DFT results

tetragonal Y₂CuZn₄Al₃ intermetallic (space group P4̄m2) by DFT-r2SCAN => cell volume per atom 17.9 Å³ per atom
tetragonal Mn3Ge (space group I4/mmm) by DFT-r2SCAN => reflectance (λ = 450 nm) 49 %, reflectance (λ = 550 nm) 52 %, reflectance (λ = 633 nm) 54 %, reflectance (λ = 650 nm) 54 %
tetragonal LaZrIn₆ intermetallic (space group P4/mmm) by DFT-r2SCAN => ρ × λ (worst axis) 18.9 ×10⁻¹⁶ Ω m²
TlPaTeO6 (space group P-31c) by DFT-r2SCAN => E(VB) − E(VB−1) 0.45 eV